Crystal	Space group	Method	Theoretical band gap [eV]	experiment
BaPdUO<sub>6</sub>	P-31c, trigonal	hybrid DFT (HSE06)	2.97	-
Y2In5Ge	Pmmm	DFT (r2SCAN)	0.00	-
C<sub>15</sub>H<sub>12</sub>N<sub>6</sub>OPbS<sub>2</sub>	P-1, triclinic	hybrid DFT (HSE06)	3.21	-
LiBaScS<sub>3</sub>	Cmcm, orthorhombic	hybrid DFT (HSE06)	2.41	-
Hf2ZrNi4Sb4	I-42m	hybrid DFT (HSE06)	0.86	-
willemite-type Zn<sub>2</sub>GeO<sub>4</sub>	-	hybrid DFT (HSE06)	4.07	band gap = 4.68 eV
RbSiS<sub>3</sub>	P-1, triclinic	hybrid DFT (HSE06)	3.27	-
Ag<sub>2</sub>Au<sub>5</sub>Zn	I4/mmm, tetragonal	DFT (r2SCAN)	0.00	-
In2Si2O7	Fd-3m	GW (G₀W₀@r²SCAN)	4.35	-
Y<sub>2</sub>Fe<sub>2</sub>Al	P4/mbm, tetragonal	DFT (r2SCAN)	0.00	-
Mg<sub>8</sub>Zn	I4/mmm, tetragonal	DFT (r2SCAN)	0.00	-
Ba<sub>3</sub>SnS<sub>4</sub>	Pm-3m, cubic	r²SCAN+rVV10	1.09	-
Y2CuZn	P4/mmm	DFT (r2SCAN)	0.00	-
CaAlB<sub>14</sub>	Imma, orthorhombic	DFT (r2SCAN)	0.00	-
IrGeP	Pmn2<sub>1</sub>, orthorhombic	hybrid DFT (HSE06)	0.48	-
RbLi2PbF5	#123	hybrid DFT (HSE06)	5.98	-
Rb2TcO4	Pnma	hybrid DFT (HSE06)	1.53	-
Hf2RuCu	P4/mmm	DFT (r2SCAN)	0.00	-
gamma-Ag<sub>3</sub>SI	-	hybrid DFT (HSE06)	1.52	Ag3SI (β, Pm-3m): optical gap = 1.11 eV (298 K, annealed, photoacoustic spectroscopy)
PbUO<sub>4</sub>	Pbcm, orthorhombic	hybrid DFT (HSE06)	3.14	-
Y<sub>2</sub>Se	Cmcm, orthorhombic	hybrid DFT (HSE06)	0.00	-
Au<sub>8</sub>Sn<sub>2</sub>Bi	C2/m, monoclinic	DFT (r2SCAN)	0.00	-
BaSrGa<sub>4</sub>O<sub>8</sub>	P-31m, trigonal	hybrid DFT (HSE06)	4.59	-
Cu<sub>2</sub>MnTe<sub>3</sub>	P2<sub>1</sub>/m, monoclinic	hybrid DFT (HSE06)	0.00	-
Na<sub>2</sub>CeVCl<sub>8</sub>	P2/m, monoclinic	hybrid DFT (HSE06)	2.50	-
Ag2Au5Al	Pbam	DFT (r2SCAN)	0.00	-
Zn<sub>2</sub>(BO<sub>3</sub>)Cl	R-3c, rhombohedral	hybrid DFT (HSE06)	5.43	-
Sc5Au4Zn	P4/mmm	DFT (r2SCAN)	0.00	-
CsCu<sub>3</sub>TiSe<sub>4</sub>	P2<sub>1</sub>/m, monoclinic	hybrid DFT (HSE06)	2.12	-
Na<sub>2</sub>PdTe<sub>2</sub>	Cmc2<sub>1</sub>, orthorhombic	hybrid DFT (HSE06)	1.08	-
Rb<sub>2</sub>HgPdCl<sub>6</sub>	I4/mmm, tetragonal	hybrid DFT (HSE06)	1.86	-
RbAgCuBr6	Cm	hybrid DFT (HSE06)	0.63	-